Computed values

YPd₅Ga₂ [Immm] / r2SCAN meta-GGA / average interband ε₂ between 800 and 2500 nm 34
CoNi₅Pt₂ [I4/mmm] / r2SCAN meta-GGA / average interband ε₂ between 800 and 2500 nm 43
BaAu₄As₂ [C2/m] / r2SCAN+rVV10 / average interband ε₂ between 800 and 2500 nm 20
Sc3PtGa2Al3 [P-62m] / r2SCAN meta-GGA / average interband ε₂ between 800 and 2500 nm 28
La₄Cu₃Bi₈ [P-4m2] / r2SCAN+rVV10 / average interband ε₂ between 800 and 2500 nm 20
Ti₄AlAsN₂ [P-6m2] / r2SCAN meta-GGA / average interband ε₂ between 800 and 2500 nm 38
Zr₂ZnAl₂ [C2/m] / r2SCAN meta-GGA / average interband ε₂ between 800 and 2500 nm 31
La₃Ni₈Zn [R3m] / r2SCAN meta-GGA / average interband ε₂ between 800 and 2500 nm 46
BaMgAlSn₂ [I-4m2] / r2SCAN meta-GGA / average interband ε₂ between 800 and 2500 nm 17
LaY₂Ge₄ [Immm] / r2SCAN meta-GGA / average interband ε₂ between 800 and 2500 nm 34
Hf₂AlGe [P2₁/m] / r2SCAN meta-GGA / average interband ε₂ between 800 and 2500 nm 20
LaNiCu2 [Cmcm] / r2SCAN meta-GGA / average interband ε₂ between 800 and 2500 nm 35
V₂AlC [R3m] / r2SCAN meta-GGA / average interband ε₂ between 800 and 2500 nm 23
HfNb₂Te₂ [I4/mmm] / r2SCAN+rVV10 / average interband ε₂ between 800 and 2500 nm 20
Ta₂V₃Ru [R-3m] / r2SCAN meta-GGA / average interband ε₂ between 800 and 2500 nm 37
LaY₆Se₈ [Fm-3m] / r2SCAN+rVV10 / average interband ε₂ between 800 and 2500 nm 5.4
ErCuP₂ [Pnma] / r2SCAN meta-GGA / average interband ε₂ between 800 and 2500 nm 12
TiCu₃Ga [Cmcm] / r2SCAN meta-GGA / average interband ε₂ between 800 and 2500 nm 30
Ti₂NiB₂ [Cmmm] / r2SCAN meta-GGA / average interband ε₂ between 800 and 2500 nm 24
Sc₂MoGa₅ [I4mm] / r2SCAN meta-GGA / average interband ε₂ between 800 and 2500 nm 33
Nb2V2C3 [C2/m] / r2SCAN meta-GGA / average interband ε₂ between 800 and 2500 nm 32
Ta₂PtCu [Pmm2] / r2SCAN meta-GGA / average interband ε₂ between 800 and 2500 nm 35
H-phase Ti₂AlN / r2SCAN meta-GGA / average interband ε₂ between 800 and 2500 nm 25
Pd5Au2Bi [I4/mmm] / r2SCAN meta-GGA / average interband ε₂ between 800 and 2500 nm 48
La3Ni2Pd2Ge4 [Immm] / r2SCAN meta-GGA / average interband ε₂ between 800 and 2500 nm 30
RaMg₃Pb₂ [C2/m] / r2SCAN meta-GGA / average interband ε₂ between 800 and 2500 nm 24
MoMnGaC [P63mc] / r2SCAN meta-GGA / average interband ε₂ between 800 and 2500 nm 32
Mn₂FeSi [I4/mmm] / r2SCAN meta-GGA / average interband ε₂ between 800 and 2500 nm 28
La4Ni2N [C2/m] / r2SCAN meta-GGA / average interband ε₂ between 800 and 2500 nm 36
ordered Sr₀.₇₅Ca₀.₂₅Sn₃ [P4/mmm] / r2SCAN meta-GGA / average interband ε₂ between 800 and 2500 nm 87
MgPt₆Al₈ [R-3] / r2SCAN meta-GGA / average interband ε₂ between 800 and 2500 nm 15
Dy2Mo3Si4 [P21/c] / r2SCAN meta-GGA / average interband ε₂ between 800 and 2500 nm 34